DFT results

PBE0-D3(BJ) gives gaseous [Bi(OMe)3]2 a r_min(Bi–O), centre to ligand of 2.054 Å, a longest Bi-O bond length, centre to ligand of 2.525 Å, an IAO charge on the central Bi of 1.49 e, a net Bader charge on the Bi center of 1.87 e and an intramolecular distance between the two central atoms of 3.883 Å.
PBE0-D3(BJ) gives gaseous [Bi(OSiMe3)3]2 a r_min(Bi–O), centre to ligand of 2.035 Å, a longest Bi-O bond length, centre to ligand of 2.648 Å, an IAO charge on the central Bi of 1.54 e, a net Bader charge on the Bi center of 1.95 e and an intramolecular distance between the two central atoms of 3.834 Å.
ωB97X-D3(BJ) predicts that gaseous Bi(OMe)3⁻ (doublet, anion of: trimethoxobismuth) has a shortest Bi–O bond length (central atom to ligand) of 2.106 Å, a center-to-ligand d_max(Bi–O) of 2.263 Å, a smallest ∠(O–Bi–O) of 86 ° and a θ_max(O–Bi–O) of 169 °.